With PET-MAD scaled to r2SCAN, in a cluster expansion on structures that the potential relaxed and DFT didn't, we obtain for wurtzite-stannite copper zinc silicon selenide (pair: Cu Zn) a DFT-scaled disordering temperature from a machine-learning potential's cluster expansion of 330 K, a temperature at which the structure becomes fully disordered in a machine-learning potential's cluster expansion, rescaled to DFT of 330 K, a fractional antisite occupancy at 1000 K from a cluster expansion fitted to a machine-learning interatomic potential and scaled to DFT of 66.7 % and a DFT-scaled ordering energy (ML potential cluster expansion) of 11 meV/atom.
Calculations on CdZn4Te5 in P3m1 with r2SCAN yield a heat of formation of -0.55 eV per atom.
With r2SCAN, we obtain for the (001) Ba₂Sn surface in Pnma, orthorhombic (remark: on (001), O next to Ba, H to Ba and Sn) a r²SCAN barrier height ΔE‡ for dissociating adsorbed H₂O of 0.04 eV, a DFT-r2SCAN energy of side-by-side H₂O dissociation products of -2.05 eV and a r²SCAN transition state energy for dissociative chemisorption of H₂O of -0.856 eV.
With r2SCAN, we obtain for the (101̄3) WOs₃ surface in P6₃/mmc, hexagonal a specific surface energy of 3.38 J/m^2.
Calculations on the (105) NaSn₃Se₄ surface in I4/mmm, tetragonal with r2SCAN+rVV10 yield an E_vac − EF of 4.50 eV.
Calculations on rocksalt magnesium monoxide with r2SCAN yield an elongation ratio of the Wulff shape of 1, a flatness of the crystal's equilibrium form of 1, a Wulff area fraction of the main facet family of 100 %, an average surface energy of the equilibrium crystal shape of 1.11 J/m^2, a formation energy of a 5 nm nanoparticle of -2.906 eV per atom and a degree of sphericity of the equilibrium crystal habit of 0.806. In the lab, it shows a surface energy of 1.2 J/m² (single crystal, solid-vapour).
With r2SCAN, we obtain for Fe₇Ni₅ in Cmmm, orthorhombic a maximum atomic magnetic moment μ_max of 2.96 Bohr magnetons, a magnetization of 2.01 T, an absolute value of the spin polarization at EF of 59 % and an energy by which FM order is favored over the best competing order of 59 meV per magnetic atom.
With r2SCAN+rVV10, we obtain for sodium zinc antimonide in P6₃/mmc, hexagonal a heat of formation of -0.39 eV per atom.
Calculations on Mg3MoO6 in R3 with r2SCAN yield a shear modulus of 79 GPa and an elastic modulus (E) of 202 GPa.
With r2SCAN, we obtain for the (100) Co₃SnB surface in Pm3̄m, cubic an adsorption energy E_ads of F at the r2SCAN level of -0.647 eV.
With r2SCAN+rVV10, we obtain for the (122) surface of HfSnO3 in Amm2 a specific surface energy of 1.11 J/m^2.
Calculations on RuZn16Sn15Sb16As16 in P1 with r2SCAN+rVV10 yield a heat of formation of -0.13 eV per atom.
Calculations on Sr₃Ge₂O₇ in P2₁/c, monoclinic with r2SCAN+rVV10 yield an electron self-trapping energy of 0.21 eV and an energy of the self-trapped electron level below the conduction band edge of 2.40 eV.
Calculations on Cd2TiO4 in Fd-3m with r2SCAN yield a density of 6.15 g cm⁻³, an energy relative to the most stable decomposition products of 50 meV/atom and a cohesive energy (E_coh) of 4.71 eV per atom.
With r2SCAN, we obtain for the (0001) surface of Fe4CoGa2 in R-3m (remark: on (0001), nearest to Co) a r²SCAN barrier height ΔE‡ for dissociating adsorbed NH₃ of 1.42 eV, a dissociative adsorption barrier of gas-phase NH₃ (r2SCAN) of 0.51 eV, a DFT-r2SCAN energy of side-by-side NH₃ dissociation products of -0.07 eV and a r²SCAN transition state energy for dissociative chemisorption of NH₃ of 0.515 eV.
Calculations on Sc₃AlSi₂ in Immm, orthorhombic with r2SCAN yield a heat of formation of -0.72 eV per atom.